Calculated properties

Q: What does r²SCAN give for ThTi2N4 in Fd-3m?
A: The computed Eg (direct) is 1.01 eV.